Calculated properties

With r2SCAN, we obtain for orthorhombic La3Al (Pmmn, no. 59) a reflectance at 450 nm of 66 %, a reflectance at 550 nm of 67 %, a reflectance at 633 nm of 65 % and a reflectance at 650 nm of 65 %.

Calculations on trigonal SrZrPt2Zn2 (P-3m1, no. 164) with r2SCAN yield a reflectance at 450 nm of 48 %, a reflectance at 550 nm of 57 %, a reflectance at 633 nm of 59 % and a reflectance at 650 nm of 58 %.

With r2SCAN, we obtain for cubic Zr3Au2Al (Fd-3m, no. 227) a reflectance at 450 nm of 45 %, a reflectance at 550 nm of 53 %, a reflectance at 633 nm of 59 % and a reflectance at 650 nm of 59 %.

With r2SCAN, we obtain for orthorhombic SrLaAg10 (Pmmm, no. 47) a reflectance at 450 nm of 62 %, a reflectance at 550 nm of 72 %, a reflectance at 633 nm of 72 % and a reflectance at 650 nm of 73 %.